Computed values

According to r2SCAN+rVV10, a shorted capacitor of polar (Pca21) Hf0.5Zr0.5O2 (111) between Pt(111) electrodes (6 cation planes thick, ordered alloy, fcc Pt strained to fit the film, abrupt single-domain model, polarization counted from cubic fluorite, with 1/2 H added for each outermost cation at its top interface, polarized toward the top interface, at the interface that the polarization points away from) (remark: not checked against measurements; an electrode reconstructed) has a surface density of contacts between the film's Zr and the electrode's Pt of 8.8 per nm², a d_min(Zr_film–Pt_electrode) of 3.10 Å and a mean interfacial bond length between film Zr and electrode Pt of 3.33 Å.